{"compound": "4H-Ge", "space_group": "P63/mmc", "system": "+2.4% biaxial strain in the (0001) plane, other dimensions held", "method": "PET-OMat-S (machine-learned potential)", "lowest zone-centre optic mode frequency (negative when imaginary) [cm⁻¹]": 47.29}
{"compound": "Ta3W2", "space_group": "Fmmm", "method": "GGA-PBEsol", "lowest zone-centre optic mode frequency (negative when imaginary) [cm⁻¹]": 70.06}
{"compound": "TaHfSe4", "space_group": "P2/m", "method": "PBE+D3(BJ)", "lowest zone-centre optic mode frequency (negative when imaginary) [cm⁻¹]": 77.38}
{"compound": "SnNbCa2O6", "space_group": "I4/m", "method": "MACE-MPA-0 (machine-learned potential)", "lowest zone-centre optic mode frequency (negative when imaginary) [cm⁻¹]": -166.6}